boundary diffusion of the substitutional-Pd/Ni-site-vacancy pair along the Σ3 (111) symmetric tilt boundary with [11̄0] tilt axis in CsCl-type NiAl; RPBE (remark: not checked against measurements); segregation energy from the same defect in bulk NiAl (negative if bound) -0.39 eV